Simulation summary

[DFT-HSE06] extra O atom at an interstitial site near the amorphous HfO2/amorphous In2O3 interface, layer: amorphous HfO2, distance from interface 2: 0.3 Å, bonded atoms: 1 Hf + 2 O (charge +2), 3 Hf (charge -2) (remark: one site in one model; one charge is only metastable; not converged with the cell's size; its depth differs with its charge; this method missed its lab check): transition level above valence band of amorphous In2O3 (0/-1) = 2.13 eV, transition level below conduction band of amorphous In2O3 (0/-1) = -0.10 eV, transition level above valence band of amorphous HfO2 (0/-1) = 2.14 eV, transition level below conduction band of amorphous HfO2 (0/-1) = 3.42 eV